BEEF-vdW on rev-vdW-DF2 geometries predicts that an ordered monolayer of the thiol C4H10S (R-SH → RS* + ½ H2, R = butyl) on clean Cu(100) (2-molecule cell, 4.51 molecules/nm²) (remark: not checked against measurements) has a work function of the unfunctionalized surface of 4.73 eV. BEEF-vdW on rev-vdW-DF2 geometries predicts that an ordered monolayer of the thiol C10H5F17S (R-SH → RS* + ½ H2, R = 1H,1H,2H,2H-perfluorodecyl) on bare Ag(111) (2.32 molecules per nm², 1 per cell) (remark: not checked against measurements) has a work function of the unfunctionalized surface of 4.63 eV. optB88-vdW on rev-vdW-DF2 geometries gives an ordered monolayer of the amine C8H19N (R-NH2 → RNH2*, R = octyl) on bare TiN(100) (3.74 molecules per nm², 1 per cell) (remark: not checked against measurements; noisy by about 0.05 eV) a work function of the unfunctionalized surface of 3.20 eV. optB88-vdW on rev-vdW-DF2 geometries predicts that an ordered monolayer of the amine C12H27N (R-NH2 → RNH2*, R = dodecyl) on clean W(110) (1-molecule cell, 4.72 molecules/nm²) (remark: not checked against measurements; noisy by about 0.05 eV) has a work function of the unfunctionalized surface of 5.07 eV. optB88-vdW on rev-vdW-DF2 geometries predicts that an ordered monolayer of the thiol C12H26S (R-SH → RS* + ½ H2, R = dodecyl) on clean Ir(111) (1-molecule cell, 3.93 molecules/nm²) (remark: not checked against measurements; noisy by about 0.05 eV) has a work function of the unfunctionalized surface of 5.77 eV. optB88-vdW on rev-vdW-DF2 geometries predicts that an ordered monolayer of the carboxylic acid C13H23F3O2 (R-COOH → RCOO* + ½ H2, R = 12,12,12-trifluorododecyl) on bare Ru(0001) (4.54 molecules per nm², 2 per cell) (remark: not checked against measurements; noisy by about 0.05 eV) has a work function of the unfunctionalized surface of 5.32 eV. r²SCAN+rVV10 on rev-vdW-DF2 geometries gives an ordered monolayer of the carboxylic acid C13H26O2 (R-COOH → RCOO* + ½ H2, R = dodecyl) on clean Mo(110) (1-molecule cell, 4.77 molecules/nm²) (remark: not checked against measurements) a work function of the unfunctionalized surface of 4.76 eV. rev-vdW-DF2 predicts that an ordered monolayer of the carboxylic acid C19H38O2 (R-COOH → RCOO* + ½ H2, R = octadecyl) on clean Ta(110) (1-molecule cell, 4.35 molecules/nm²) (remark: not checked against measurements) has a work function of the unfunctionalized surface of 5.04 eV.